compound & symmetry & theory & result \\
\hline
WNiPt$_{2}$ & Pmmm & r²SCAN & mean Bader basin volume (W) 12.9 Å³; mean Bader basin volume (Ni) 10.7 Å³; mean Bader basin volume (Pt) 16.5 Å³ \\
Na$_{3}$ScCr$_{2}$O$_{6}$ & C2/m & r2SCAN+U & mean Bader basin volume (Na) 7.6 Å³; mean Bader basin volume (Sc) 8.1 Å³; mean Bader basin volume (Cr) 8.0 Å³; mean Bader basin volume (O) 13.5 Å³ \\
Pd$_{7}$Ge$_{2}$Sb & I4/mmm & r²SCAN & mean Bader basin volume (Pd) 17.0 Å³; mean Bader basin volume (Ge) 12.8 Å³; mean Bader basin volume (Sb) 18.0 Å³ \\
LiCu$_{3}$Br$_{4}$ & I-42m & r²SCAN & mean Bader basin volume (Li) 3.8 Å³; mean Bader basin volume (Cu) 15.9 Å³; mean Bader basin volume (Br) 33.4 Å³ \\